Relaxed structures from a DFT study of CH3 adsorbed on Al-terminated Al3Ta(110) precovered with 17.2 Al per nm²

They can include metastable forms and reference structures, such as a clean host or a free molecule. Learned potentials proposed many of the starting structures, and made any amorphous part.

A slab (Al90CH3Ta18), relaxed in rev-vdW-DF2 with the first 48 atoms held:
112
Lattice="10.8783 0 0 -2.7196 12.8247 0 0 0 27.5" pbc="T T F"
Al 1.36 2.138 6
Al 4.079 2.138 6
Al 6.799 2.138 6
Al 9.518 2.138 6
Al -1.36 6.412 6
Al 1.36 6.412 6
Al 4.079 6.412 6
Al 6.799 6.412 6
Al -1.36 10.687 6
Al 1.36 10.687 6
Al 4.079 10.687 6
Al 6.799 10.687 6
Al 0 0 7.36
Ta 2.72 0 7.36
Al 5.439 0 7.36
Ta 8.159 0 7.36
Ta 0 4.275 7.36
Al 2.72 4.275 7.36
Ta 5.439 4.275 7.36
Al 8.159 4.275 7.36
Al 0 8.55 7.36
Ta 2.72 8.55 7.36
Al 5.439 8.55 7.36
Ta 8.159 8.55 7.36
Al 1.36 2.138 8.72
Al 4.079 2.138 8.72
Al 6.799 2.138 8.72
Al 9.518 2.138 8.72
Al -1.36 6.412 8.72
Al 1.36 6.412 8.72
Al 4.079 6.412 8.72
Al 6.799 6.412 8.72
Al -1.36 10.687 8.72
Al 1.36 10.687 8.72
Al 4.079 10.687 8.72
Al 6.799 10.687 8.72
Ta 0 0 10.079
Al 2.72 0 10.079
Ta 5.439 0 10.079
Al 8.159 0 10.079
Al 0 4.275 10.079
Ta 2.72 4.275 10.079
Al 5.439 4.275 10.079
Ta 8.159 4.275 10.079
Ta 0 8.55 10.079
Al 2.72 8.55 10.079
Ta 5.439 8.55 10.079
Al 8.159 8.55 10.079
Al 4.077 2.14 11.441
Al 6.802 2.141 11.44
Al 9.522 2.136 11.444
Al -1.357 6.412 11.441
Al 1.359 6.414 11.443
Al 4.081 6.416 11.433
Al 6.798 6.414 11.439
Al -1.363 10.685 11.43
Al 1.362 10.687 11.436
Al 4.08 10.69 11.441
Al 6.801 10.691 11.431
Al 1.356 2.135 11.451
Ta 8.169 0.009 12.739
Ta 5.44 4.283 12.733
Ta 2.722 8.555 12.736
Ta 8.156 8.55 12.735
Ta -0.01 12.82 12.726
Ta 0.005 4.28 12.758
Al 5.439 0.018 12.949
Al 2.724 4.292 12.927
Al 8.163 4.288 12.936
Al -0.002 8.565 12.942
Al 5.438 8.575 12.945
Al 8.157 12.823 12.965
Al -1.363 10.692 14.149
Al 6.798 10.707 14.15
Al 1.353 2.129 14.185
Al 4.068 2.17 14.178
Al 6.797 2.159 14.167
Al 9.537 2.151 14.18
Al 1.355 6.441 14.183
Al 4.074 6.439 14.153
Al 6.784 6.446 14.169
Al 9.507 6.445 14.174
Al 1.37 10.703 14.161
Al 4.083 10.719 14.175
Al 2.702 0.003 15.519
Al 8.274 0.086 15.551
Al 5.361 4.334 15.553
Al -0.081 4.361 15.587
Al 2.73 8.59 15.559
Al 8.154 8.637 15.561
Al 2.656 4.341 15.796
Al 8.055 4.46 15.823
Al 5.461 0.11 15.871
Al 0.001 8.657 15.887
Al 5.437 8.68 15.907
Al 0.126 0.498 16.328
Al 3.924 2.203 16.969
Al 6.676 2.289 16.998
Al 9.327 2.384 17.018
Al -1.381 6.543 16.995
Al 1.333 6.499 17
Al 4.048 6.479 16.977
Al 6.747 6.543 17.002
Al 1.396 10.772 17.001
Al 4.111 10.821 16.995
Al -1.352 10.856 16.975
Al 6.866 10.884 16.952
Al 1.264 2.772 17.595
C 1.042 3.434 19.457
H 0.103 3.994 19.596
H 1.882 4.087 19.743
H 1.028 2.576 20.149

A slab (Al90CH3Ta18), relaxed in rev-vdW-DF2 with the first 48 atoms held:
112
Lattice="10.8783 0 0 -2.7196 12.8247 0 0 0 27.5" pbc="T T F"
Al 1.36 2.138 6
Al 4.079 2.138 6
Al 6.799 2.138 6
Al 9.518 2.138 6
Al -1.36 6.412 6
Al 1.36 6.412 6
Al 4.079 6.412 6
Al 6.799 6.412 6
Al -1.36 10.687 6
Al 1.36 10.687 6
Al 4.079 10.687 6
Al 6.799 10.687 6
Al 0 0 7.36
Ta 2.72 0 7.36
Al 5.439 0 7.36
Ta 8.159 0 7.36
Ta 0 4.275 7.36
Al 2.72 4.275 7.36
Ta 5.439 4.275 7.36
Al 8.159 4.275 7.36
Al 0 8.55 7.36
Ta 2.72 8.55 7.36
Al 5.439 8.55 7.36
Ta 8.159 8.55 7.36
Al 1.36 2.138 8.72
Al 4.079 2.138 8.72
Al 6.799 2.138 8.72
Al 9.518 2.138 8.72
Al -1.36 6.412 8.72
Al 1.36 6.412 8.72
Al 4.079 6.412 8.72
Al 6.799 6.412 8.72
Al -1.36 10.687 8.72
Al 1.36 10.687 8.72
Al 4.079 10.687 8.72
Al 6.799 10.687 8.72
Ta 0 0 10.079
Al 2.72 0 10.079
Ta 5.439 0 10.079
Al 8.159 0 10.079
Al 0 4.275 10.079
Ta 2.72 4.275 10.079
Al 5.439 4.275 10.079
Ta 8.159 4.275 10.079
Ta 0 8.55 10.079
Al 2.72 8.55 10.079
Ta 5.439 8.55 10.079
Al 8.159 8.55 10.079
Al 1.357 2.138 11.429
Al 4.081 2.136 11.436
Al 6.798 2.137 11.44
Al 9.521 2.135 11.433
Al 1.361 6.411 11.435
Al 4.08 6.409 11.438
Al 6.801 6.411 11.441
Al 9.516 6.411 11.442
Al 1.357 10.684 11.438
Al 4.083 10.685 11.442
Al 6.803 10.688 11.443
Al -1.363 10.689 11.451
Ta 2.708 0.002 12.722
Ta -0.003 4.277 12.737
Ta 5.439 4.268 12.735
Ta 2.721 8.543 12.736
Ta 5.451 12.818 12.742
Ta 8.163 8.543 12.758
Al 2.717 4.255 12.939
Al 0.004 8.533 12.926
Al 5.445 8.537 12.934
Al 2.717 12.809 12.947
Al 8.158 4.253 12.951
Al -2.719 12.823 12.964
Al 1.357 2.133 14.144
Al 4.084 2.12 14.162
Al 6.799 2.105 14.174
Al 9.522 2.118 14.154
Al 1.352 6.389 14.16
Al 4.066 6.377 14.167
Al 6.789 6.377 14.172
Al 9.513 6.383 14.178
Al -1.366 10.694 14.187
Al 1.346 10.659 14.171
Al 4.078 10.667 14.173
Al 6.818 10.671 14.178
Al 2.689 0.003 15.512
Al -0.002 4.204 15.567
Al 5.44 4.216 15.556
Al 2.634 8.499 15.556
Al 8.08 8.453 15.587
Al 5.561 12.732 15.556
Al 5.333 8.377 15.809
Al -0.069 8.463 15.798
Al 8.168 4.119 15.924
Al 2.704 4.186 15.886
Al 2.732 12.714 15.862
Al -2.589 12.319 16.341
Al 9.588 1.928 16.966
Al 1.366 1.985 16.968
Al 6.821 1.981 17.006
Al 4.107 2.056 16.993
Al 1.324 6.345 16.986
Al 4.03 6.306 17.007
Al 6.777 6.276 16.991
Al 9.486 6.301 16.994
Al 6.603 10.438 17.018
Al 3.95 10.542 17.001
Al 1.19 10.619 16.966
Al -1.459 10.036 17.592
C -1.699 9.37 19.451
H 8.258 8.778 19.572
H -0.844 8.748 19.758
H -1.76 10.23 20.138

A slab (Al90CH3Ta18), relaxed in rev-vdW-DF2 with the first 48 atoms held:
112
Lattice="10.8783 0 0 -2.7196 12.8247 0 0 0 27.5" pbc="T T F"
Al 1.36 2.138 6
Al 4.079 2.138 6
Al 6.799 2.138 6
Al 9.518 2.138 6
Al -1.36 6.412 6
Al 1.36 6.412 6
Al 4.079 6.412 6
Al 6.799 6.412 6
Al -1.36 10.687 6
Al 1.36 10.687 6
Al 4.079 10.687 6
Al 6.799 10.687 6
Al 0 0 7.36
Ta 2.72 0 7.36
Al 5.439 0 7.36
Ta 8.159 0 7.36
Ta 0 4.275 7.36
Al 2.72 4.275 7.36
Ta 5.439 4.275 7.36
Al 8.159 4.275 7.36
Al 0 8.55 7.36
Ta 2.72 8.55 7.36
Al 5.439 8.55 7.36
Ta 8.159 8.55 7.36
Al 1.36 2.138 8.72
Al 4.079 2.138 8.72
Al 6.799 2.138 8.72
Al 9.518 2.138 8.72
Al -1.36 6.412 8.72
Al 1.36 6.412 8.72
Al 4.079 6.412 8.72
Al 6.799 6.412 8.72
Al -1.36 10.687 8.72
Al 1.36 10.687 8.72
Al 4.079 10.687 8.72
Al 6.799 10.687 8.72
Ta 0 0 10.079
Al 2.72 0 10.079
Ta 5.439 0 10.079
Al 8.159 0 10.079
Al 0 4.275 10.079
Ta 2.72 4.275 10.079
Al 5.439 4.275 10.079
Ta 8.159 4.275 10.079
Ta 0 8.55 10.079
Al 2.72 8.55 10.079
Ta 5.439 8.55 10.079
Al 8.159 8.55 10.079
Al 1.362 2.141 11.438
Al 6.794 2.136 11.444
Al 9.515 2.14 11.441
Al -1.361 6.415 11.438
Al 1.359 6.413 11.435
Al 4.082 6.414 11.442
Al 6.796 6.414 11.44
Al -1.362 10.689 11.436
Al 1.362 10.687 11.429
Al 4.076 10.689 11.433
Al 6.799 10.688 11.44
Al 4.082 2.136 11.451
Ta 8.147 0.007 12.743
Ta -0.002 4.282 12.735
Ta 2.722 8.547 12.736
Ta 8.159 8.557 12.736
Ta 0.011 12.823 12.723
Ta 5.435 4.282 12.757
Al 0.002 0.016 12.947
Al 2.716 4.292 12.926
Al 8.152 4.287 12.935
Al 0.002 8.569 12.939
Al 5.438 0.001 12.964
Al 5.44 8.571 12.951
Al 1.362 10.692 14.144
Al 4.086 2.13 14.187
Al 1.373 2.166 14.17
Al 6.779 2.154 14.179
Al 9.52 2.158 14.172
Al -1.347 6.447 14.167
Al 1.367 6.435 14.161
Al 4.085 6.442 14.178
Al 6.808 6.448 14.172
Al -1.365 10.704 14.162
Al 4.075 10.707 14.154
Al 6.798 10.72 14.174
Al 0.029 12.823 15.512
Al 8.035 0.094 15.557
Al 0.082 4.326 15.555
Al 5.516 4.371 15.586
Al 2.719 8.621 15.567
Al 8.156 8.608 15.556
Al 2.786 4.363 15.798
Al 8.262 4.448 15.811
Al -0.015 0.109 15.861
Al 0.014 8.639 15.886
Al 5.428 8.705 15.922
Al 5.307 0.506 16.343
Al 1.524 2.205 16.964
Al 9.642 2.281 16.999
Al 6.989 2.389 17.023
Al -1.312 6.52 17.008
Al 1.394 6.479 16.986
Al 4.109 6.525 16.994
Al 6.818 6.549 16.991
Al -1.389 10.769 16.994
Al 1.352 10.839 16.968
Al 6.775 10.843 17.006
Al 4.008 10.897 16.965
Al 4.175 2.788 17.592
C 4.405 3.452 19.452
H 5.323 4.048 19.579
H 3.545 4.069 19.758
H 4.467 2.591 20.137
